CH₃CH₂CH₂* → CH₃CH₂CH* + H* on the Si/Ti-terminated C54-TiSi₂(131) surface (lattice parameters a < b < c) by harmonic transition-state theory on RPBE//rev-vdW-DF2 => log10 of the forward rate constant in s⁻¹ (200 °C) 5.5, log10 of the forward rate constant in s⁻¹ (300 °C) 6.8, log10 of the forward rate constant in s⁻¹ (400 °C) 7.8, log10 of the backward rate constant in s⁻¹ (300 °C, per site at unit coverages) 6.4
scission of surface-bound CNC(CH₂)NC into surface-bound CH₂CNC and CN on Ru(0001) by harmonic transition-state theory on RPBE//rev-vdW-DF2 => log10 of the forward rate constant in s⁻¹ (200 °C) 2.9, log10 of the forward rate constant in s⁻¹ (300 °C) 4.8, log10 of the forward rate constant in s⁻¹ (400 °C) 6.2, log10 of the backward rate constant in s⁻¹ (300 °C, per site at unit coverages) 3.6
the reaction acac* → CH3C(O)CHC(CH2)O* + H* on Mo(111), acac: acetylacetonate by harmonic transition-state theory on RPBE//rev-vdW-DF2 => log10 of the forward rate constant in s⁻¹ (200 °C) 8.1, log10 of the forward rate constant in s⁻¹ (300 °C) 8.9, log10 of the forward rate constant in s⁻¹ (400 °C) 9.4, log10 of the backward rate constant in s⁻¹ (300 °C, per site at unit coverages) 5.5
loss of one H atom from adsorbed NHNH to the Rh(211) surface, leaving NHN* and H* by harmonic transition-state theory on r2SCAN+rVV10//rev-vdW-DF2 (remark: the same calculation in rev-vdW-DF2 missed its lab check on barriers; the slab's lower magnetic state isn't used) => log10 of the forward rate constant in s⁻¹ (200 °C) 3.9, log10 of the forward rate constant in s⁻¹ (300 °C) 5.6, log10 of the forward rate constant in s⁻¹ (400 °C) 6.9, log10 of the backward rate constant in s⁻¹ (300 °C, per site at unit coverages) 1.2, log10 of the reaction probability per collision from the gas (300 °C) 0.0
reaction Al(CH₃)₂* + IrCl(CO)₃* → Al(CH₃)₂Cl* + Ir(CO)₃* on the Al/Ir-terminated IrAl(110) surface by harmonic transition-state theory on r2SCAN+rVV10//rev-vdW-DF2 (remark: the same calculation in rev-vdW-DF2 missed its lab check on barriers) => log10 of the forward rate constant in s⁻¹ (200 °C, per site at unit coverages) 7.0, log10 of the forward rate constant in s⁻¹ (300 °C, per site at unit coverages) 8.1, log10 of the forward rate constant in s⁻¹ (400 °C, per site at unit coverages) 8.8, log10 of the backward rate constant in s⁻¹ (300 °C, per site at unit coverages) 1.0
splitting of chemisorbed MoOI into adsorbed MoO and an iodine adatom on Si-terminated MoSi₂(112) with the tetragonal structure by harmonic transition-state theory on rev-vdW-DF2 (remark: this method missed its lab check on barriers) => log10 of the forward rate constant in s⁻¹ (200 °C) 7.4, log10 of the forward rate constant in s⁻¹ (300 °C) 8.3, log10 of the forward rate constant in s⁻¹ (400 °C) 8.9, log10 of the backward rate constant in s⁻¹ (300 °C, per site at unit coverages) 10.7
loss of one H atom from adsorbed CH₄ to the Ir(211) surface, leaving CH₃* and H* by harmonic transition-state theory on r2SCAN+rVV10//rev-vdW-DF2 (remark: the same calculation in rev-vdW-DF2 missed its lab check on barriers) => log10 of the forward rate constant in s⁻¹ (200 °C) 10.6, log10 of the forward rate constant in s⁻¹ (300 °C) 10.9, log10 of the forward rate constant in s⁻¹ (400 °C) 11.0, log10 of the backward rate constant in s⁻¹ (300 °C, per site at unit coverages) 3.3, log10 of the reaction probability per collision from the gas (300 °C) -0.2
the reaction Si2H6* + F* → SiH3SiH2* + HF* on Si-terminated TaSi2(10-12) by harmonic transition-state theory on optB88-vdW//rev-vdW-DF2 (remark: the same calculation in rev-vdW-DF2 missed its lab check on barriers; an adsorbate has partly split; a lower path, on which other bonds change too, may exist; a much lower path may exist) => log10 of the forward rate constant in s⁻¹ (200 °C, per site at unit coverages) -7.1, log10 of the forward rate constant in s⁻¹ (300 °C, per site at unit coverages) -3.2, log10 of the forward rate constant in s⁻¹ (400 °C, per site at unit coverages) -0.5
reaction SiH2OC(CH3)(CHC(CH3)(O))* → SiHOC(CH3)(CHC(CH3)(O))* + H* on Sc/Si-terminated ScSi(010) (axes c < a < b) by harmonic transition-state theory on RPBE//rev-vdW-DF2 (remark: the program warned about an electronic state; the barrier may be too low, as DFT didn't follow the whole path) => log10 of the forward rate constant in s⁻¹ (200 °C) 8.2, log10 of the forward rate constant in s⁻¹ (300 °C) 9.0, log10 of the forward rate constant in s⁻¹ (400 °C) 9.6, log10 of the backward rate constant in s⁻¹ (300 °C, per site at unit coverages) 6.5
reaction Ti(CH3NCH2)(N(CH3)2)2(Cp)* → Ti(N(CH3)2)2(Cp)* + CH3NCH2* on N/Ti-terminated TiN(100) by harmonic transition-state theory on r2SCAN+rVV10//rev-vdW-DF2 (remark: the same calculation in rev-vdW-DF2 missed its lab check on barriers) => log10 of the forward rate constant in s⁻¹ (200 °C) -4.2, log10 of the forward rate constant in s⁻¹ (300 °C) -1.0, log10 of the forward rate constant in s⁻¹ (400 °C) 1.2, log10 of the backward rate constant in s⁻¹ (300 °C, per site at unit coverages) -2.0
reaction Co(Me-amd)* → Co* + Me-amd* on Al/Co-terminated CoAl(110), Me-amd: N,N'-dimethylacetamidinate by harmonic transition-state theory on rev-vdW-DF2 (remark: this method missed its lab check on barriers; the program warned about an electronic state) => log10 of the forward rate constant in s⁻¹ (200 °C) 10.6, log10 of the forward rate constant in s⁻¹ (300 °C) 11.0, log10 of the forward rate constant in s⁻¹ (400 °C) 11.3, log10 of the backward rate constant in s⁻¹ (300 °C, per site at unit coverages) 8.3
the reaction cyclo[CH2CH2CH2CHCH]* → cyclo[CH2CH2CHCHCH]* + H* on Si-terminated PtSi(011) (axes b < a < c) by harmonic transition-state theory on optB88-vdW//rev-vdW-DF2 (remark: the same calculation in rev-vdW-DF2 missed its lab check on barriers; no saddle, as the path falls straight to the products) => log10 of the forward rate constant in s⁻¹ (200 °C) 2.0, log10 of the forward rate constant in s⁻¹ (300 °C) 3.9, log10 of the forward rate constant in s⁻¹ (400 °C) 5.3, log10 of the backward rate constant in s⁻¹ (300 °C, per site at unit coverages) 3.4, log10 of the reaction probability per collision from the gas (300 °C) 0.0
CHNH₂* ⟶ CNH₂* + H* at the Al-terminated (110) facet of γ-phase TiAl by harmonic transition-state theory on rev-vdW-DF2 (remark: this method missed its lab check on barriers) => log10 of the forward rate constant in s⁻¹ (200 °C) 11.2, log10 of the forward rate constant in s⁻¹ (300 °C) 11.6, log10 of the forward rate constant in s⁻¹ (400 °C) 11.9, log10 of the backward rate constant in s⁻¹ (300 °C, per site at unit coverages) 5.1
the reaction SiH3Cl* → SiH2Cl* + H* on Co/Si-terminated CoSi2(110) by harmonic transition-state theory on optB88-vdW//rev-vdW-DF2 (remark: the same calculation in rev-vdW-DF2 missed its lab check on barriers; it probably has a faster way to split; the saddle is mainly another motion than the bond's breaking) => log10 of the forward rate constant in s⁻¹ (200 °C) 11.7, log10 of the forward rate constant in s⁻¹ (300 °C) 11.7, log10 of the forward rate constant in s⁻¹ (400 °C) 11.8, log10 of the backward rate constant in s⁻¹ (300 °C, per site at unit coverages) 6.0, log10 of the reaction probability per collision from the gas (300 °C) -0.2
ring opening of adsorbed cyclo[C(CHC)CHCHCHCH] to CHCHC(CHC)CHCH* on Ni(111) by harmonic transition-state theory on r2SCAN+rVV10//rev-vdW-DF2 (remark: the same calculation in rev-vdW-DF2 missed its lab check on barriers) => log10 of the forward rate constant in s⁻¹ (200 °C) 2.4, log10 of the forward rate constant in s⁻¹ (300 °C) 4.2, log10 of the forward rate constant in s⁻¹ (400 °C) 5.5, log10 of the backward rate constant in s⁻¹ (300 °C) 8.7
I2_ad → 2 I_ad step on the Si-terminated IrSi(011) slab (bulk cell with b < a < c) by harmonic transition-state theory on r2SCAN+rVV10//rev-vdW-DF2 (remark: the same calculation in rev-vdW-DF2 missed its lab check on barriers; the saddle is mainly another motion than the bond's breaking) => log10 of the forward rate constant in s⁻¹ (200 °C) 12.0, log10 of the forward rate constant in s⁻¹ (300 °C) 12.1, log10 of the forward rate constant in s⁻¹ (400 °C) 12.1, log10 of the backward rate constant in s⁻¹ (300 °C, per site at unit coverages) -4.9, log10 of the reaction probability per collision from the gas (300 °C) 0.0
H atom transfer from adsorbed CH₃CH(CH₃)NCHCH to the Si-terminated NiSi₂(111) surface, leaving CH₃C(CH₃)NCHCH* by harmonic transition-state theory on rev-vdW-DF2 (remark: this method missed its lab check on barriers) => log10 of the forward rate constant in s⁻¹ (200 °C) -0.8, log10 of the forward rate constant in s⁻¹ (300 °C) 1.6, log10 of the forward rate constant in s⁻¹ (400 °C) 3.2, log10 of the backward rate constant in s⁻¹ (300 °C, per site at unit coverages) 8.3
MoO(NH₃)(OH)* dissociation to MoO(NH₂)(OH)* and H* on the Mo/N termination of β-Mo₂N(001) by harmonic transition-state theory on optB88-vdW//rev-vdW-DF2 (remark: the same calculation in rev-vdW-DF2 missed its lab check on barriers; the barrier may be too low, as DFT didn't follow the whole path) => log10 of the forward rate constant in s⁻¹ (200 °C) 1.9, log10 of the forward rate constant in s⁻¹ (300 °C) 3.7, log10 of the forward rate constant in s⁻¹ (400 °C) 5.0, log10 of the backward rate constant in s⁻¹ (300 °C, per site at unit coverages) 0.8
loss of one H atom from adsorbed CH₃CCH to the Co(0001) surface, leaving CH₃CC* and H* by harmonic transition-state theory on r2SCAN+rVV10//rev-vdW-DF2 (remark: the same calculation in rev-vdW-DF2 missed its lab check on barriers) => log10 of the forward rate constant in s⁻¹ (200 °C) 2.6, log10 of the forward rate constant in s⁻¹ (300 °C) 4.6, log10 of the forward rate constant in s⁻¹ (400 °C) 6.0, log10 of the backward rate constant in s⁻¹ (300 °C, per site at unit coverages) 6.3, log10 of the reaction probability per collision from the gas (300 °C) 0.0
elementary step PF(ads) → F(ads) + P(ads) on the Si-terminated (011) surface of MnP-type RhSi (axes b < a < c) by harmonic transition-state theory on RPBE//rev-vdW-DF2 => log10 of the forward rate constant in s⁻¹ (200 °C) 7.5, log10 of the forward rate constant in s⁻¹ (300 °C) 8.4, log10 of the forward rate constant in s⁻¹ (400 °C) 9.0, log10 of the backward rate constant in s⁻¹ (300 °C, per site at unit coverages) -2.5
the reaction CH3NCH2CHN(CH2)CH3* → CH3NCH2CH* + CH3NCH2* on Ni/Si-terminated NiSi(111) by harmonic transition-state theory on rev-vdW-DF2 (remark: this method missed its lab check on barriers) => log10 of the forward rate constant in s⁻¹ (200 °C) 4.7, log10 of the forward rate constant in s⁻¹ (300 °C) 6.4, log10 of the forward rate constant in s⁻¹ (400 °C) 7.5, log10 of the backward rate constant in s⁻¹ (300 °C, per site at unit coverages) -7.2
the reaction RuCl2(CO)3* + H* → RuCl(CO)3* + HCl* on Al-terminated RuAl(100) by harmonic transition-state theory on optB88-vdW//rev-vdW-DF2 (remark: the same calculation in rev-vdW-DF2 missed its lab check on barriers; only an estimate, as no saddle converged) => log10 of the forward rate constant in s⁻¹ (200 °C, per site at unit coverages) -7.0, log10 of the forward rate constant in s⁻¹ (300 °C, per site at unit coverages) -3.6, log10 of the forward rate constant in s⁻¹ (400 °C, per site at unit coverages) -1.1, log10 of the backward rate constant in s⁻¹ (300 °C, per site at unit coverages) 7.3
reaction AlH2(Me-amd)* → AlH(Me-amd)* + H* on Al-terminated θ-CuAl2(001), Me-amd: N,N'-dimethylacetamidinate by harmonic transition-state theory on RPBE//rev-vdW-DF2 => log10 of the forward rate constant in s⁻¹ (200 °C) 6.8, log10 of the forward rate constant in s⁻¹ (300 °C) 8.1, log10 of the forward rate constant in s⁻¹ (400 °C) 8.9, log10 of the backward rate constant in s⁻¹ (300 °C, per site at unit coverages) 9.2, log10 of the reaction probability per collision from the gas (300 °C) -7.9
splitting of chemisorbed SiHCl₂ into adsorbed SiCl₂ and a hydrogen adatom on Si-terminated WSi₂(112) with the tetragonal structure by harmonic transition-state theory on RPBE//rev-vdW-DF2 => log10 of the forward rate constant in s⁻¹ (200 °C) 6.0, log10 of the forward rate constant in s⁻¹ (300 °C) 7.1, log10 of the forward rate constant in s⁻¹ (400 °C) 7.8, log10 of the backward rate constant in s⁻¹ (300 °C, per site at unit coverages) 6.1